* a-Si0.8Hf0.2O2/4H-SiC stack: r2SCAN with hybrid band edges (remark: a learned potential made the glass) hole tunneling barrier 3.419 eV
* largely disordered Cd3Pt on top of a-ZrO2: r2SCAN with HSE06 band edges (remark: a learned potential made the glass; doubtful) ΦBp 3.888 eV
* a-Sn0.7La0.3O1.85/4H-SiC stack: r2SCAN with hybrid band edges (remark: a learned potential made the glass) hole tunneling barrier 2.106 eV
* largely disordered IrTi on top of a-HfO2: r2SCAN with HSE06 band edges (remark: a learned potential made the glass; doubtful) ΦBp 3.964 eV
* RuSn on top of a-SiO2: r2SCAN with HSE06 band edges (remark: a learned potential made the glass; doubtful) ΦBp 4.868 eV
* crystalline Mo3HfN4 on top of a-HfO2, with 4.5 O/nm² at the interface: r2SCAN with HSE06 band edges (remark: a learned potential made the glass; doubtful) ΦBp 3.077 eV
* crystalline ScVN2 on top of a-Al2O3, with 2 O/nm² at the interface: r2SCAN with HSE06 band edges (remark: a learned potential made the glass; doubtful) ΦBp 3.885 eV
* crystalline MoZrC2 on amorphous Al2O3 with 7 O/nm² between them: r2SCAN with HSE06 band edges (remark: a learned potential made the glass; doubtful) ΦBp 3.572 eV
* Nb3W on amorphous ZrO2: r2SCAN with HSE06 band edges (remark: a learned potential made the glass; doubtful) ΦBp 3.971 eV
* PtZr on top of a-Al2O3: r2SCAN with HSE06 band edges (remark: a learned potential made the glass; doubtful) ΦBp 4.448 eV
* largely disordered Y3Nb on top of a-ZrO2, with 4.5 O/nm² at the interface: r2SCAN with HSE06 band edges (remark: a learned potential made the glass; doubtful) ΦBp 4.395 eV
* a-Mg0.5Si0.5O0.91N0.39/4H-SiC stack: r2SCAN with hybrid band edges (remark: a learned potential made the glass) hole tunneling barrier 1.108 eV